r2SCAN+rVV10 run on PH3 adsorbed on α-quartz SiO2(0001) with 9.7 F per nm², coverage 0.70 per nm², intact finished: shortest nonbonded P···F distance between adsorbate P and surface F = 3.19 Å, largest-magnitude change in P-H bond length on adsorption (signed) = -0.002 Å
r2SCAN molecular dynamics run on Si0.5Ge0.5(100)-(2×1), with one H on each dimer atom, then modified (added HF: 4.9 per nm²), recoil ejection of SiF3 from the surface, kick along the outward normal to the group SiF3 as a whole, which has 1 Si-Ge bond to the surface and whose Si lies 1.44 Å below the highest atom, 1.22 nm² cell at 0 K, one trajectory after a recoil of 4.797 eV, the departing fragment being the kicked atoms with any ligands that hung on them, less any that have broken away (remark: may be off, as the trajectory didn't conserve energy well) finished: upward displacement of the departing fragment at t = 170.8 fs = 3.51 Å, upward displacement of the departing fragment at t = 227.8 fs = 4.00 Å
HSE06 run on oxygen vacancy (V_O) close to the interface between amorphous ZrO2 and amorphous SiO2, distance to interface 2 = 5.6 Å, in a-SiO2, Si coordination number 2 (remark: one site in one model) finished: net spin moment of the cell at charge 0 = 0.00 μ_B, shortest Si–Si internuclear distance across the vacancy with defect charge q = 0 = 2.35 Å
r2SCAN run on MoN in Pnma, interstitial P (P_i) diffusion, at the energy minimum P displaces one N atom and sits on its lattice site (remark: not checked against measurements; the small cell strains the interstitial, raising its energy; the small cell strains the saddle, raising its energy; a lower path may have been missed; reaching this path from the most stable site may cost more) finished: 3D migration energy barrier E_m without zero-point correction = 3.85 eV, activation barrier for 3D migration including zero-point vibrational energy = 3.83 eV
r2SCAN run on germanium and tin co-doped ZrO2, antipolar orthorhombic phase (Pbca), at 3.12% and 3.12% of cation sites, respectively, σ = 0, single SQS configuration, Zr30GeSnO64 (remark: not checked against measurements) finished: relative energy with respect to the ferroelectric Pca2_1 phase = 9.1 meV per formula unit
RPBE run on one Pt adatom at the A step of Pd(111), the step with a square microfacet (remark: the same calculation in r2SCAN+rVV10 missed its lab check on barriers; the adatom is metastable, as it's lower once it enters or rearranges the surface; the slab's magnetism may be an artefact) finished: terrace hopping barrier, upper terrace = 0.130 eV, activation energy for adatom hopping along the foot of the step = 0.551 eV, energy barrier for an adatom at the upper step edge to hop down to the lower terrace = 0.577 eV, ES barrier for descent by hopping, E_saddle(step) − E_saddle(terrace) = 0.394 eV, step-descent barrier by exchange, from the upper step edge = 0.210 eV, additional step-edge barrier for exchange descent, taken as descent saddle energy minus terrace saddle energy = 0.027 eV
r2SCAN+rVV10//rev-vdW-DF2 run on Si2H6* → 2 SiH3* on N(CH3)2-precovered Mo(321) (3.6 N(CH3)2/nm²), surface cell area 1.11 nm² (remark: the same calculation in rev-vdW-DF2 missed its lab check on clean surfaces' barriers; an adsorbed state may be short-lived; the layer rearranges into a higher form than its reference, and a lower one may exist; getting through the layer probably has a higher barrier; only an estimate, as no saddle converged; the top lies below the separated reactants or products) finished: reverse activation barrier from the separately adsorbed products = 3.40 eV
transition-state theory with Eckart tunneling on PBE0-D3(BJ)//ωB97X-D3(BJ) run on the gas-phase protolysis SiHCl2CH3 + HCl → SiHCl3 + CH4 (remark: the same calculation in ωB97M-V missed its lab check on rates) finished: log10 k_HPL at 100 °C (k in cm³/molecule/s) = -37.2, log10 k_HPL at 200 °C (k in cm³/molecule/s) = -32.1, log10 k_HPL at 300 °C (k in cm³/molecule/s) = -28.8, log10 k_HPL at 400 °C (k in cm³/molecule/s) = -26.5
binary-encounter-Bethe (BEB) theory on G0W0 levels//ωB97X-D3(BJ) run on gaseous MgCl(NCO), name: chloro(isocyanato)magnesium (remark: not checked against measurements) finished: total electron-impact ionization cross section Q_ion(12 eV) = 0.165 Å², total electron-impact ionization cross section Q_ion(15 eV) = 1.44 Å², total electron-impact ionization cross section Q_ion(20 eV) = 3.88 Å², total electron-impact ionization cross section Q_ion(30 eV) = 7.21 Å², total electron-impact ionization cross section Q_ion(50 eV) = 9.94 Å², total electron-impact ionization cross section Q_ion(70 eV) = 10.5 Å²
LDA run on t-phase ZrO2 (P42/nmc) doped with 3.12% Y (cation-site basis) and 1.56% Cl (anion-site basis), σ = 0, single SQS configuration, Zr31YO63Cl (remark: the same calculation in r2SCAN+rVV10 missed its lab check; the cell is held, and may deform if free) finished: mean strain-clamped static permittivity, electronic plus ionic = 44.9, minimum principal static dielectric constant (clamped, constant strain) = 20.9, middle principal static relative permittivity at fixed strain = 52.8, largest principal static ε_r at constant strain = 60.9
rev-vdW-DF2 run on bare (100)-oriented TiN surface, ordered monolayer of C6H6O (R-OH → RO* + ½ H2, R = phenyl) (remark: not checked against measurements; a small difference, which magnifies errors; at one density or more, a ring has leant over, and binds through its carbons) finished: reaction energy ΔE_r per molecule inserted into the monolayer (from 3.20 to 3.74 molecules/nm², negative if downhill) = -0.5 eV
PBEsol ΔSCF on r2SCAN+rVV10 geometries run on Ir(111) with one fcc-bound O atom per four top-layer Ir atoms (2×2 periodicity), Br atom (bonded to Ti, and to Ir of the surface; one of 3 alike) of intact adsorbed TiBr4, coverage 0.98 × 10¹⁴ cm⁻² (remark: not checked against measurements; at best metastable, as a reacted form is lower; a bond of the surface opens) finished: BE(Br 3d5/2) + Φ(adsorbate-free surface) − BE(Br 3d5/2, Br bonded to Ti in TiBr4 gas) = -1.71 eV
HSE06 on r2SCAN geometries run on amorphous In-Ga-Zn-O (In:Ga:Zn = 1:2:1), O atom (bonded to 3 In and 1 Ga; 3.16 Å from the defect) at interstitial H (charge +1; as a hydroxyl; nearest metals Zn at 2.3 Å, In at 2.4 Å, Ga at 2.6 Å, In at 2.6 Å and Ga at 2.8 Å) (remark: such values missed their lab check; a learned potential made the glass) finished: electric quadrupole coupling constant C_Q of the O-17 nucleus = -2.22 MHz
r2SCAN run on HfZrO4 in Pc, Sr–Ga defect pair (Sr_Hf–Ga_Hf), polar orthorhombic phase, Hf and Zr in alternate (001) planes, charge -3, atom: O with 1 Ga at 1.89 Å, 1 Zr at 2.00 Å and 1 Sr at 2.35 Å, 1.9 Å from the defect finished: ground-state Bader charge of O = -1.31 e, Bader charge difference Δq of O (defective minus pristine crystal) = 0.02 e
B3LYP-D4/C-PCM run on third intermediate in the aqueous cleavage of the Si-O bond of Si(OSiH3)3-OH (a cluster model of SiO2) by water (helped by ethylenediamine), 3 further explicit waters, etchant at 1 mol/L, associative path; at this point: adduct finished: internuclear distance of the scissile Si–O bond to the leaving group = 1.890 Å
HSE06 run on monoclinic HfO2, Zr–La defect pair (Zr_Hf–La_Hf), net spin moment: 3 μB for charge +2, 2 μB for charge +1 (remark: such energies were too low in their lab check) finished: E_em for electron capture at q = +2 (vertical, if radiative) = 4.23 eV